Simulation summary

SrLaCuOsO6 (space group P1)
functional: DFT-r2SCAN
theoretical minimum vertical gap between the valence and conduction bands: 0.74 eV
theoretical E_g (with SOC): 0.53 eV

C4H13Cl2N5O2 (space group C2/c)
functional: r2SCAN+rVV10
pressure derivative of the band gap: -53.9 meV/GPa
theoretical band gap volume deformation potential: 0.76 eV
theoretical hydrostatic deformation potential of the lowest direct gap (dE/d ln V): 0.52 eV
incompressibility K: 14.2 GPa

SnSbF5 (space group Cc), 119Sn Mössbauer spectrum
functional: DFT-r2SCAN
isomer shift at Sn nuclei (CaSnO3 or SnO2 standard): 3.57 mm/s
Sn quadrupole splitting: 1.49 mm/s
V_zz at the Sn nucleus: -17.8 ×10²¹ V/m²
Sn-site field-gradient asymmetry parameter: 0.27

BaSrP2O7 (space group Pnma)
functional: DFT-r2SCAN
nearest-neighbour P–O distance: 1.51 angstrom
nearest-neighbour Sr–O distance: 2.45 angstrom
nearest-neighbour Ba–O distance: 2.67 angstrom

GeIrSe (space group P21/c)
functional: DFT-r2SCAN
effective mass of electrons along the crystallographic b axis: 0.33 m0
electron effective mass along a direction 7° from the reciprocal axis c*: 0.49 m0
electron mass 7° off the a-axis: 1.4 m0

Ca9Sn3N2 (space group P-3m1)
functional: DFT-r2SCAN
stiffness matrix element C11: 91.1 GPa
stiffness matrix element C12: 25.7 GPa
stiffness matrix element C13: 16.6 GPa
stiffness matrix element C33: 97.5 GPa
stiffness matrix element C44: 23.9 GPa
stiffness matrix element C14: -10.3 GPa

Sc3Pt4Al4 (space group Immm)
functional: DFT-r2SCAN
electronic density of states at the Fermi level N(E_F): 0.59 per eV per atom

CaMg14TiO16 (space group P4/mmm)
functional: r2SCAN+U
avg. Bader charge (Ca): 1.47 e
avg. Bader charge (Mg): 1.74 e
avg. Bader charge (Ti): 1.51 e
avg. Bader charge (O): -1.71 e

V4WMn3 (space group P4/mmm)
functional: DFT-r2SCAN
shear modulus G: 97.7 GPa
Young's modulus: 229 GPa
Poisson's ratio ν: 0.17
mass density: 8.45 g cm⁻³
incompressibility K: 117 GPa
Ranganathan–Ostoja-Starzewski anisotropy index: 0.04

Y5Ru4In (space group P4/mmm)
functional: DFT-r2SCAN
hyperbolic bandwidth: 0.00 eV
mean imaginary dielectric constant ε₂ due to interband transitions at wavelengths of 800 to 2500 nm: 16

BiGaV2S6 (space group P21/m)
functional: r2SCAN+rVV10
⟨V_Bader⟩(Bi): 21.6 Å^3
⟨V_Bader⟩(Ga): 12.4 Å^3
⟨V_Bader⟩(V): 9.8 Å^3
⟨V_Bader⟩(S): 25.0 Å^3

ScZnAl2 (space group Ama2)
functional: DFT-r2SCAN
first-neighbor distance r(Al–Al): 2.76 angstrom
nearest-neighbour Zn–Al distance: 2.76 angstrom
nearest-neighbour Sc–Al distance: 2.88 angstrom

LaPtAgSn2 (space group P4/nmm)
functional: DFT-r2SCAN
ε′(633 nm): 2.2
optical dielectric constant (imaginary part, 633 nm): 16

Mo2P4O15 (space group P21/c)
functional: r2SCAN+U
V_zz at the Mo nucleus: -2.83 ×10²¹ V/m²
Mo-site field-gradient asymmetry parameter: 0.61
absolute value of the nuclear quadrupole coupling constant of molybdenum: 1.50 MHz
max. NQR freq. (Mo): 0.425 MHz

Li6TlIrO6 (space group R-3m)
functional: DFT-r2SCAN
B/G: 1.91
longitudinal wave speed c_L: 5.25 km/s
shear-wave speed c_s: 2.92 km/s
mean acoustic wave velocity: 3.25 km/s
θ_D: 450 K
lower limit of lattice thermal conductivity: 1.3 W/mK

Rb2MnS2 (space group Ibam)
functional: DFT-r2SCAN
T_MFA: 758 K
Curie–Weiss temperature: -783 K